rMS-RPBEl predicts that Al3Ru4Nb (Cmmm) (+1.6% biaxial strain in the (100) plane) has a D(E) averaged from about 0.2 eV below to about 0.2 eV above EF of 0.459 states/eV per atom.

LDA predicts that Al3Ru2 (I4/mmm) has a D(E) averaged from about 0.2 eV below to about 0.2 eV above EF of 0.267 states/eV per atom.

optB86b-vdW gives MnP-type RhGe (+0.75% shear strain between [010] and [001]) a D(E) averaged from about 0.2 eV below to about 0.2 eV above EF of 0.485 states/eV per atom, a strain energy Es of 0.190 meV per atom and a shearing stress (τ) of 0.541 GPa.

MS2 predicts that gamma-FeSi2 (+1% biaxial strain in the (111) plane) has a D(E) averaged from about 0.2 eV below to about 0.2 eV above EF of 0.882 states/eV per atom and a Fermi-surface average of vF of 4.091 10⁵ m/s.

HSE06 gives InB2P2Sb (P3m1) (on the lattice of GaB2P2Sb) a D(E) averaged from about 0.2 eV below to about 0.2 eV above EF of 0.064 states/eV per atom.

PBEsol gives Al3Pd2Hf3 (P-62m) (-3% uniaxial strain along [1-100]) a D(E) averaged from about 0.2 eV below to about 0.2 eV above EF of 0.564 states/eV per atom, a strain energy Es of 4.722 meV per atom and a uniaxial stress (tension positive) of -2.833 GPa.

r2SCAN gives AlSc2 (P63/mmc) (+1% biaxial strain in the (10-10) plane, other dimensions held) a D(E) averaged from about 0.2 eV below to about 0.2 eV above EF of 1.207 states/eV per atom, a strain energy Es of 2.076 meV per atom and an average in-plane normal stress (+ tensile, − compressive) of 1.650 GPa.

rSCAN predicts that CuO (P42/mmc) (+2.25% biaxial strain in the (110) plane) has a D(E) averaged from about 0.2 eV below to about 0.2 eV above EF of 0.553 states/eV per atom and a Fermi-surface average of vF of 3.002 10⁵ m/s.

r2SCAN+SOC gives AgSr5 (P4/mmm) (-2% biaxial strain in the (100) plane) a D(E) averaged from about 0.2 eV below to about 0.2 eV above EF of 1.000 states/eV per atom.

r2SCAN+rVV10 gives Zn3Cu4 (Immm) (at 2.5 GPa) a D(E) averaged from about 0.2 eV below to about 0.2 eV above EF of 0.253 states/eV per atom.

HSE06 gives AlNi3 (I4/mmm) a D(E) averaged from about 0.2 eV below to about 0.2 eV above EF of 0.457 states/eV per atom, a Fermi-surface average of vF of 4.495 10⁵ m/s, a Voigt–Reuss–Hill shear modulus of 67.93 GPa, a modulus of elasticity (Hill average) of 182.4 GPa, an E − E(Pm-3m) of 124.3 meV per atom and a VRH Poisson's ratio of 0.343. When AlNi3 (L1_2, Pm-3m) is measured, the shear modulus is 77.3 GPa and the Poisson's ratio is 0.3. When AlNi3 (Pm-3m) is measured, the Young's modulus is 200 GPa.

r2SCAN+SOC predicts that MoVB2 (Amm2) has a D(E) averaged from about 0.2 eV below to about 0.2 eV above EF of 0.436 states/eV per atom.

r2SCAN-L predicts that Ag6CaGe2 (P4/mmm) (on the lattice of CaAg6Sn2) has a D(E) averaged from about 0.2 eV below to about 0.2 eV above EF of 0.300 states/eV per atom.

r2SCAN gives Co2LaB2 (I4/mmm) (-1.5% uniaxial strain along [001]) a D(E) averaged from about 0.2 eV below to about 0.2 eV above EF of 0.400 states/eV per atom, a strain energy Es of 1.559 meV per atom and a uniaxial stress (tension positive) of -2.569 GPa.

PBEsol+SOC gives NiLaMg2Ba (P4/mmm) a D(E) averaged from about 0.2 eV below to about 0.2 eV above EF of 0.641 states/eV per atom.

vdW-DF2 predicts that Fe2MoCrAs4 (Pm) has a D(E) averaged from about 0.2 eV below to about 0.2 eV above EF of 0.716 states/eV per atom, a spin polarisation near the Fermi level of -44.12 % and a maximum spin magnetic moment on a single atom of 2.149 μ_B.

PBEsol gives Cu2Au3 (R-3m) (on the lattice of Pd3Cu2) a D(E) averaged from about 0.2 eV below to about 0.2 eV above EF of 0.283 states/eV per atom, a Voigt–Reuss–Hill shear modulus of 64.04 GPa, a modulus of elasticity (Hill average) of 179.5 GPa, an elastic stiffness coefficient c11 of 450.9 GPa, an elastic stiffness coefficient c12 of 272.2 GPa and an elastic stiffness coefficient c13 of 222.5 GPa.

TM predicts that Pt4Fe2MoCu (P4/mmm) has a D(E) averaged from about 0.2 eV below to about 0.2 eV above EF of 0.592 states/eV per atom, a spin polarisation near the Fermi level of -14.14 % and a maximum spin magnetic moment on a single atom of 2.989 μ_B.

HISS gives ZnHgCaSi2 (I-4m2) a D(E) averaged from about 0.2 eV below to about 0.2 eV above EF of 0.150 states/eV per atom.

WC gives WMoAuAl5 (Pmm2) a D(E) averaged from about 0.2 eV below to about 0.2 eV above EF of 0.196 states/eV per atom.

r2SCAN predicts that Al2Ni2PtCu (Amm2) (-0.8% uniaxial strain along [001]) has a D(E) averaged from about 0.2 eV below to about 0.2 eV above EF of 0.408 states/eV per atom, a strain energy Es of 0.299 meV per atom and a uniaxial stress (tension positive) of -1.036 GPa.

r2SCAN gives Cu2Ag2EuBaGe4 (C222) a D(E) averaged from about 0.2 eV below to about 0.2 eV above EF of 0.547 states/eV per atom, a spin polarisation near the Fermi level of 39.48 % and a maximum spin magnetic moment on a single atom of 6.830 μ_B.

HSE06 predicts that AuSi4As2 (C2/m) (on the lattice of AuSi4P2) has a D(E) averaged from about 0.2 eV below to about 0.2 eV above EF of 0.224 states/eV per atom.

r2SCAN gives Zn2Cu2Pd (R-3m) (on the lattice of PdAu2Zn2) a D(E) averaged from about 0.2 eV below to about 0.2 eV above EF of 0.265 states/eV per atom.